Simulation summary

Crystal, Space group, Case, Method, Remark, Result
clean Si(001)-2×1, -, "band of the Ge-C stretch of CH3 bonded to Ge (mixed with the twist of GeH2 bonded to C and Si; 2 modes per cell) at the reacting site after the step GeH3CH3(g) → GeH2CH3* + H* (at the two atoms of one dimer (bare Si and bare Si)), 2.4 nm² cell", rev-vdW-DF2, the product may have lower forms, harmonic wavenumber (intensity-weighted mean) 567 cm-1
Al7BN8, "Cm, monoclinic", "Ag at the Al position (Ag_Al), chemically ordered alloy, 4b site, 4 N neighbors, mean bond length 1.90 Å", r2SCAN meta-GGA, this charge state isn't settled, "distance from the Ag atom to its nearest neighbour, N (charge +1) 2.11 Å; displacement of the Ag atom from the lattice site (charge +1) 0.09 Å; distance from the Ag atom to its nearest neighbour, N (charge 0) 2.11 Å; displacement of the Ag atom from the lattice site (charge 0) 0.23 Å"
reaction in which ClO⁻ in water oxidizes the silicon–silicon bond of the Si model cluster SiH(OH)2-SiH3, -, "explicit solvation by 3 further H2O, 1 mol/L etchant, a pathway other than the lowest identified, oxidation proceeding in one step", r²SCAN-D4/SMD//B3LYP-D4, "this method missed its lab check; rough, as a constrained structure stands in for a saddle; only the oxidant's O transfer was searched, and its Cl transfer may be much faster", Gibbs energy barrier at 25 °C (largest rise from the reactants or any minimum reached first) 37.0 kJ/mol
wurtzite gallium(III) nitride, "P63mc, hexagonal", "interstitial Ir atom (Ir_i), charge 0, spin 1/2, about Cs symmetry, nucleus: Ga with 2 N at 1.85 to 1.88 Å and 1 Ir at 2.21 Å, 2.21 Å from the atom with the most spin", r²SCAN on HSE06 geometries, the isotropic part lacks core polarization; in a test radical the isotropic part was over 25% off the all-electron value, isotropic ⁶⁹Ga hyperfine coupling a -18.1 MHz; axial ⁶⁹Ga hyperfine coupling b (A∥ = a + 2b) 1.00 MHz
one Ne atom on free-standing monolayer 1H-MoS2 with a vacancy of one Mo and all its six S neighbours, -, -, HSE06-D3(BJ) on r²SCAN+rVV10 geometries, r2SCAN+rVV10 missed its lab check on the few such cases measured, "adsorption energy (in its physisorption well, negative if bound) -0.056 eV"
"indium zinc oxide (amorphous, 5 In per 1 Zn)", -, "O atom (bonded to 3 In; 3.35 Å from the defect) at an O vacancy holding one H (charge +1; as H on metal; the missing O was bonded to 2 In and 2 Zn; nearest metals Zn at 1.9 Å, In at 2.2 Å, In at 2.3 Å, Zn at 2.7 Å and In at 3.8 Å)", HSE06 on r²SCAN geometries, such values missed their lab check; a learned potential made the glass, quadrupole coupling C_Q of ¹⁷O 5.51 MHz
alpha-Al2O3, R-3c, "C on O's site next to Zr on Al's site, charge +1, C1 symmetry, local vibrational mode: the only one", RPBE at r²SCAN's lattice, "its lab check passed, but had no case like this; may lie within the host's longitudinal optical band", "harmonic wavenumber (80-site cell, one k-point) 929 cm-1"
surface reaction Ir(cyclo[C(CH2)CHCHCHCH])(cod)(ads) → Ir(cod)(ads) + cyclo[C(CH2)CHCHCHCH](ads) on Ir(211), -, "cod: 1,5-cyclooctadiene", harmonic transition-state theory on optB88-vdW//rev-vdW-DF2, "the same calculation in rev-vdW-DF2 missed its lab check on barriers; an adsorbate's ring lies on the surface, and has nearly left its metal", log10 of the forward rate constant in s⁻¹ (200 °C) 9.7; log10 of the forward rate constant in s⁻¹ (300 °C) 10.3; log10 of the forward rate constant in s⁻¹ (400 °C) 10.8
a free-standing (01-11) film of 6 cation layers cut from hexagonal (P-3m1) La2O3, -, "indexed on a 3.9 × 3.9 × 6.1 Å cell, 2×1 cell, with 1 × (3 O replaced by 2 N) on each face per 55 Å² cell", one-shot HSE06 on r²SCAN+rVV10 orbitals and geometries, not checked against measurements; the k-mesh can miss a band edge, ionisation energy (mean of both faces) 3.98 eV; electron affinity (mean of both faces) 1.29 eV; calculated band gap (counting any surface states) 2.7 eV
clean W(110) + 28.3 H/nm², -, "recoil ejection of WH from the surface, kick along the outward normal to the group WH as a whole, which has 10 W-W and 4 W-H bonds to the surface and whose W lies 1.73 Å below the highest atom, 0.85 nm² cell at 0 K, one trajectory after a recoil of 11.28 eV, the departing fragment being the kicked atoms with any ligands that hung on them, less any that have broken away", r²SCAN molecular dynamics, -, force pulling the departing fragment back (at 178.2 fs) 2.03 eV/Å; force pulling the departing fragment back (at 249.14 fs) 1.08 eV/Å; force pulling the departing fragment back (at 332.56 fs) 0.95 eV/Å; force pulling the departing fragment back (at 420.19 fs) -0.72 eV/Å
H3O⁺-assisted hydrolysis of Si(OH)2F–OSi(OH)3 (a cluster mimicking SiO2) at the Si–O bond in water, -, "2 additional explicit water molecules, 1 M etchant, associative mechanism", PBE0-D3(BJ)/SMD//B3LYP-D4, "this method missed its lab check; probably too high, as the hydronium must stay beside the bond", "Gibbs energy barrier at 25 °C (largest rise from the reactants or any minimum reached first) 83.8 kJ/mol; log10 of the Eyring rate per bond in s⁻¹ (25 °C, 1 mol/L of etchant) -1.9"
otherwise bare Ge(001)-(2×1), -, "reaction GaCH3* → Ga* + CH3* (decomposition of an adsorbed fragment; the group's CH3 moves to a surface Ge atom that is two bonds from its site) bridging the two atoms of one dimer (Ge and Ge), 2.56 nm² surface cell", r²SCAN+rVV10, the surface rearranged as it relaxed, C-Ge distance at the transition state (a bond that the reaction forms) 2.55 Å; Ga-C distance at the transition state (a bond that the reaction breaks) 2.15 Å; lower bound on the transition state's imaginary frequency 202 cm-1
α-cristobalite SiO2(101) with 4.9 single silanols per nm², -, "C atom (in C10H10LaO3; bonded to H, O and 2 C; one of 2 alike) of the adsorbed product of the step O-La(C5H5)2* + O3 → O-La(C5H5)(C5H5O3)* (earlier: LaCp3 binds at O-H and loses Cp as CpH), coverage 0.61 per nm²", r²SCAN on r²SCAN+rVV10 geometries, "the product may have lower forms; less sure, as electrons probably drifted into a level that the hole pulls down", "Bader charge of C (with the core hole, counting its charge) -0.61 e; adsorbate's gain of Bader electrons with the core hole (which overstates the charge transfer) 0.09"
"gallium zinc oxide (amorphous, 1 Ga per 2 Zn)", -, "Ga atom (bonded to 4 O at 1.80 to 1.91 Å), no defects, quench #6", HSE06 on r²SCAN geometries, "such values missed their lab check; a learned potential made the glass; the sign means little, as η is near 1", quadrupole coupling C_Q of ⁷¹Ga -16.7 MHz
c-indium sesquioxide, -, "C-Ga pair (C_O–Ga_In), lowest-energy configuration for each charge state", DD-r²SCAN, not checked against measurements, "relaxation volume (charge +3, Fermi level at the valence band top) 12.8 Å³; relaxation volume (charge +3, Fermi level at the conduction band bottom) 29.9 Å³"
the second transition state in the aqueous cleavage of the Si-O bond of Si(OH)F2-OSiH3 (a cluster model of SiO2) by H3PO4, -, "6 further explicit waters, etchant at 1 mol/L, associative path; at this point: H transfer", B3LYP-D4/C-PCM, -, Si-O distance (bond to the leaving group) 1.866 Å; magnitude of the imaginary frequency 420 cm-1
OH⁻-induced splitting of GaF2(H2O)-NHGa(OH)2(H2O) (GaN model cluster) at its Ga–N bond under aqueous conditions, -, "3 additional explicit water molecules, 1 M etchant, hydrolysis", LC-ωPBE-D3(BJ)/SMD//B3LYP-D4, "this method missed its lab check; the change with temperature is unreliable; the metal has fewer neighbors than in many solids, so may react far more easily than its film; the metal may hold too few waters; ωB97M-V's barriers on metals are below measured ones; forms with a further bridge, which can be much lower, were left out", "log10 of the Eyring rate per bond in s⁻¹ (80 °C, 1 mol/L of etchant) 5.0"
"•N≡Ga3 dangling bond with an added F, near the interface of SiO2 on polar-face GaN", -, "1.1 Å inside GaN from interface 2, SiO2/GaN on the (000-1) N face", HSE06 hybrid DFT, one site in one model; a lower structure may be missing; the passivant doesn't stay bonded at the defect; the defect moves or rebonds away from this site; a nearby site is lower; a lower state of another sort isn't counted; this method missed its lab check, transition level above valence band of GaN (0/-1) 1.29 eV
"gallium zinc oxide (amorphous, 5 Ga per 1 Zn)", -, "Ga atom (with a share of the trapped electrons; neighbours O at 1.85, 1.89 and 2.01 Å; nearest metal Ga at 2.41 Å; 2.44 Å from the defect) at interstitial H (charge -1; as a hydroxyl; nearest metals Ga at 2.4 Å, Ga at 2.5 Å, Ga at 2.6 Å, Ga at 3.1 Å and Ga at 3.2 Å)", LAK on r²SCAN geometries, such values missed their lab check; a learned potential made the glass; metals trap two of the electrons; includes a lasting rearrangement of the glass, quadrupole coupling C_Q of ⁷¹Ga -33.8 MHz; field-gradient asymmetry η 0.77
an extra Ti atom in amorphous HfSiO4, -, "charge 0, mean over cells' lowest sites", HSE06 on r²SCAN geometries, not checked against measurements; a learned potential made the glass, solution energy (against a free Ti atom) -3.74 eV
zincblende cadmium(II) telluride, -, "Re at the Cd position (Re_Cd), charge +1, atom: Cd with 4 Te at 2.82 to 2.93 Å, 4.6 Å from the defect", r²SCAN ΔSCF, "such values missed their lab check, which had only other elements", core-level Cd 3d binding-energy shift (relative to the perfect crystal) 0.21 eV; initial-state part of the Cd 3d shift (relative to the perfect crystal) 0.28 eV; final-state (screening) part of the Cd 3d shift (relative to the perfect crystal) -0.07 eV
CuCl(s), F-43m, "etch reaction CuCl(s) + H(Me2amd)(g) → Cu(Me2amd)(g) + HCl(g) (Me2amd = N,N'-dimethylacetamidinate)", ωB97M-V//r²SCAN+rVV10, only r2SCAN+rVV10 has a lab check's verdict, overall reaction energy per atom removed 3.35 eV
the second transition state in the aqueous cleavage of the Si-N bond of Si(NH2)3-NH2 (a cluster model of silicon nitride) by F⁻, -, "2 further explicit waters, etchant at 1 mol/L, associative path; at this point: H transfer", ωB97M-V/SMD//B3LYP-D4, -, Si-N Wiberg bond order (bond to the leaving group) 0.52; intrinsic atomic orbital charge on the central Si 1.74 e; intrinsic atomic orbital charge on the leaving N -0.91 e
β-Ga2O3, C2/m, "F on O's site next to Mg on Ga's site, charge +1, spin 1/2, on the O site with 3 Ga at a mean 1.91 Å and the Ga site with 6 O at a mean 2.00 Å, about C1 symmetry, nucleus: O with 2 Ga at 1.82 Å and 1 Mg at 1.96 Å, 2.84 Å from the atom with the most spin", r²SCAN on HSE06 geometries, in a test radical the isotropic part was over 25% off the all-electron value, isotropic ¹⁷O hyperfine coupling a -9.26 MHz; axial ¹⁷O hyperfine coupling b (A∥ = a + 2b) -10.1 MHz